Simulation summary

According to r2SCAN+SOC, a neutral N interstitial in BaSr4Ca4 (space group I4/mmm) (27-atom cell) has a density of states within about 0.4 eV of the Fermi level of 1.102 states/eV per atom.
According to HSE, Co substituting for Al in AlN (space group F-43m) (3.7% Co) (remark: doubtful) has a computed widest gap near the Fermi level of 2.141 eV. In the lab, undoped AlN (zincblende, F-43m) shows a band gap of 5.4 eV (indirect).
According to MACE-MPA-0 (machine-learned potential), Ba2SrIrO6 (space group C2/m) (remark: doubtful: the cell and its end members may not have kept one structure) has an energy of mixing from Ba3IrO6 and Sr3IrO6 in the C2/m structure of -57.46 meV/atom.
According to GGA-PBEsol, a (100) slab of intermetallic Ta4Pt (space group #87) (7.1 Å film) has a density of states within about 0.2 eV of the Fermi level of 0.841 states/eV per atom.
According to mBEEF, the titanium indium oxide Ti9In3O2 (space group #164) has a density of states within about 0.4 eV of the Fermi level of 0.997 states/eV per atom.
According to PET-OMAD-S (machine-learned potential), intermetallic LaIrPd (space group #74) has a volume of 19.0 Å³/atom.
According to r²SCAN, the Ti_V defect (7-fold site) in nickel vanadium oxide NiV2O6 (space group #38) (1 in 8) has a net spin moment of the cell of 7 μB and a largest spin moment on one atom of 1.633 μB.
At the r²SCAN level, a (110) slab of titanium ruthenium silicide TiRu5Si4 (space group #123) (8.3 Å film) shows a work function of 4.80 eV.
At the r²SCAN level, Y4BSe3 (space group Cmmm) shows an energy of formation of -1.72 eV/atom.
According to PBEsol0, a neutral Pt-on-Zr antisite in Zr2PtS6 (space group P-3m1) (36-atom cell) has a computed widest gap near the Fermi level of 1.827 eV and a computed gap between filled and empty levels of 1.827 eV.
At the r2SCAN+SOC level, the V_N^× defect (next to 1 Hf and 5 Ti) in hafnium titanium niobium nitride HfTi4NbN6 (space group #6) (24-atom cell, from the pure elements) (remark: doubtful: it includes the strain energy of another functional's geometry) shows a defect formation energy of 3.02 eV.
At the r²SCAN level, the Zn_Cu defect in CuSbF6 (space group #163) (1 in 6) shows a substitution energy of -1.62 eV.